Simulation summary

The (11-1) surface of SrCaMnGeO6 [Pc, #7] was studied in r²SCAN, where its surface energy equals 1.24 J m⁻².

Within r²SCAN, MnFeHfN3 [Cm, #8] is found to have a formation enthalpy of -0.92 eV/atom.

Within r²SCAN, InB [P2/m, #10] is found to have a calculated band gap of 0.00 eV.

Within r²SCAN, Ga2N [P2221, #17] is found to have a formation enthalpy of -0.40 eV/atom.

KFeO2 [Cc] was studied in derived from the RPA on the spins' coupling (on r²SCAN+U's orbitals), where its RPA stabilization energy of the lowest antiferro- or ferrimagnetic order over FM equals 318 meV per magnetic atom.

ZrPdB [C2, #5] was studied in r²SCAN, where its density equals 8.47 g/cm³, its energy above the convex hull of competing phases equals 121 meV atom⁻¹, its cohesive energy (E_coh) equals 6.14 eV/atom and its DOS at EF equals 0.35 per eV per atom.

Be3PN [R3c, #161] was studied in r²SCAN, where its density equals 2.65 g/cm³ and its cohesive energy (E_coh) equals 4.32 eV/atom.

Within r²SCAN, SrW5Ge3 [P-1, #2] is found to have a formation enthalpy of -0.10 eV/atom.

GaP3N6 [P212121, #19] was studied in r²SCAN+rVV10, where its calculated minimum direct energy gap equals 4.40 eV.

Mn3Ni [P4/mmm, #123] was studied in r²SCAN, where its volume equals 13.5 Å3/atom.

Within r²SCAN, Na4SrLa3Ta2V6O24 [P1] is found to have a largest local moment of 0.97 μB, a saturation magnetization of 0.18 T, an abs(P(EF)) of 100 % and an energetic preference for ferromagnetism over the lowest-lying alternative ordering of 5 meV per magnetic atom.

Within r²SCAN+rVV10, the (001) surface of Mg2(BO3)(OH) [P21, #4] is found to have a surface energy of 0.66 J m⁻².